DFT results

| Crystal | Case | Theory | Remark | Mean S-Hf ICOHP (added S bonded to 2 Hf) [eV] | Mean S-Hf bond order ICOBI (added S bonded to 2 Hf) |
|---|---|---|---|---|---|
| initially bare amorphous HfO2, after replacing 10.0 O per nm² by S | 1.20 nm² cell | r2SCAN+rVV10 | a rebuilt layer, which a real surface needn't reach; from a provisional projection; one patch of a glass that a learned potential made; the slab may be too thin | -5.28 | 1.03 |